Computed values

tetragonal Mg5Zn4(100) surface (No. 139) (8.7 Å thick film) was studied in DFT-LDA (remark: doubtful: it includes the strain energy of another functional's geometry), where its surface formation energy equals 0.79 J/m².
Within GGA-PBEsol, monoclinic ordered Ga0.5Al0.5Cl2(001) surface (No. 14) (4.7 Å thick film) is found to have a nearest-neighbor distance averaged over all atoms of 2.262 Å, a vertical distance between the film's topmost and bottommost nuclei of 3.481 Å and a shortest interatomic contact of 2.151 Å.
Within r2SCAN meta-GGA, a neutral Se-on-Te antisite (site 1 of 4) in Pb4Sn4Se3Te5 (Cm) (32-atom cell, from the pure elements) is found to have an energy of formation of -0.26 eV.
Within HSE06 hybrid DFT, rhombohedral BaRh2Sb (No. 166) is found to have an average DOS within approximately ±0.2 eV of the Fermi level of 0.284 states/eV per atom and an average Fermi velocity of 5.444 10⁵ m/s.
The (0001) surface of Nb4W3 (R-3m) (19.4 Å film) was studied in optB86b-vdW, where its electron work function equals 4.29 eV.
Within r2SCAN+D3(BJ), triclinic PdPtSn2S8 (No. 2) is found to have a mean separation ⟨d⟩ between platinum and its 6 closest neighbors of 2.393 Å.
Substitutional manganese on the niobium site in tetragonal NbW3 (No. 131) (1/8 substitution) was studied in GGA-PBEsol, where its substitutional energy equals 0.32 eV.
tetragonal Zn2GaPN4(100) surface (No. 82) (8.9 Å thick film) was studied in GGA-PBEsol, where its nearest-neighbor distance averaged over all atoms equals 1.762 Å, its vertical distance between the film's topmost and bottommost nuclei equals 8.610 Å and its shortest interatomic contact equals 1.587 Å.
rhombohedral Ge4SSeTe2 (No. 160) was studied in HSE06 hybrid DFT, where its calculated width of the largest electronic gap close to E_F equals 0.550 eV and its calculated energy gap between occupied and unoccupied states equals 0.550 eV.
Within MS1, monoclinic Ti2ZrMoSe3S5 (No. 8) is found to have a net spin moment of 0.17 μB per atom.
rhombohedral MgSc2O(11-20) surface (No. 160) (9.6 Å thick film) was studied in HSE06 hybrid DFT, where its calculated E_g equals 0.00 eV.
Substitutional arsenic on the selenium site (site 2 of 4) in trigonal Hf2SnS2Se4 (No. 156) (1/16 substitution) was studied in rVV10 (remark: doubtful: the moment doesn't fit the electron count, so bands are partly filled on this k-mesh), where its net magnetic moment of the simulation cell (spin only) equals 0.555 μB and its highest spin moment of any atom equals 0.098 μB.
Within optB88-vdW, substitutional sulfur on the selenium site (site 2 of 2) in rhombohedral NaCrSe2 (No. 160) (1/14 substitution) (remark: doubtful: it includes the strain energy of another functional's geometry) is found to have a substitutional energy of -0.54 eV.
The (11-20) surface of HfTaCN (P3m1) (4.6 Å film) was studied in r2SCAN meta-GGA, where its calculated E_g equals 0.00 eV.
Ca2CdAsSb (Cmc21) was studied in r2SCAN meta-GGA, where its orientationally averaged effective hole mass (harmonic average) equals 0.423 m₀.
tetragonal ordered Hf0.5Zr0.5Si(110) surface (No. 123) (13.3 Å thick film) was studied in LDA (VWN) (remark: doubtful: it includes the strain energy of another functional's geometry), where its surface formation energy equals 1.35 J/m².
Within EV93, cubic Au3TaS4 (No. 215) is found to have a mean electronic dielectric constant ε_∞ of 6.297, a zero-frequency electronic refractive index (directional average) of 2.509 and an extraordinary minus ordinary refractive index of 0.000.
A neutral oxygen interstitial in tetragonal RbO8 (No. 123) (O-rich environment, 36 atoms per supercell) was studied in r2SCAN+D3(BJ) (remark: doubtful: a missing or small moment may come from starting with too little spin, or none), where its energy of formation equals 2.48 eV.
Within r2SCAN meta-GGA, a sheet of FeWO4Cl (P4/nmm) (2 layers) (remark: not the ground state) is found to have a calculated E_g of 1.80 eV.
Substitutional ruthenium on the iridium site in cubic MgIrCuAl (No. 216) (1/8 substitution) was studied in DFT-LDA (remark: doubtful), where its average DOS within approximately ±0.4 eV of the Fermi level equals 0.366 states/eV per atom.
Neutral carbon in an interstitial position in cubic IrCu7 (No. 225) (32-atom host supercell) was studied in GGA-PBEsol, where its average DOS within approximately ±0.4 eV of the Fermi level equals 0.384 states/eV per atom.
Within PET-MAD-S 1.6 (machine-learned potential), rhombohedral AgAu8Cu6 (No. 148) is found to have a bulk elastic modulus of 114 GPa.
monoclinic ZrTi4Ir(100) surface (No. 12) (8.1 Å thick film) was studied in PET-OMat-S (machine-learned potential), where its surface formation energy equals 2.08 J/m².
tetragonal NiCuAl(110) surface (No. 107) (10.3 Å thick film) was studied in MACE-MPA-0 (machine-learned potential), where its surface formation energy equals 1.41 J/m².
A neutral oxygen interstitial in monoclinic YAlGe2O7 (No. 5) (33 atoms per supercell, pure elements as reference) was studied in GGA-PBEsol, where its energy of formation equals 1.15 eV.
Within rev-vdW-DF2, tetragonal Hf5In(110) surface (No. 123) (8.8 Å thick film) is found to have an electron work function of 4.11 eV.
Ag11AuSn4 (Pm) (far pair) was studied in GGA-PBEsol (remark: doubtful), where its average DOS within approximately ±0.4 eV of the Fermi level equals 0.288 states/eV per atom.
rhombohedral NaLiTiTeO6 (No. 146) was studied in GGA-PBEsol (remark: doubtful), where its orientationally averaged effective hole mass (harmonic average) equals 3.658 m₀.
Ba substituting for Sr in SrBi2O4 (C2/m) (1 in 4) was studied in r2SCAN+D3(BJ), where its substitutional energy equals 0.27 eV.
Within EV93, orthorhombic LaIrAl2 (No. 63) is found to have an average DOS within approximately ±0.2 eV of the Fermi level of 0.697 states/eV per atom.
tetragonal ZrTiNbSb (No. 139) was studied in r2SCAN meta-GGA, where its bulk elastic modulus equals 127 GPa.
monoclinic PdAuAg4(010) surface (No. 12) (6.1 Å thick film) was studied in DFT-LDA (remark: doubtful), where its average DOS within approximately ±0.2 eV of the Fermi level equals 0.300 states/eV per atom.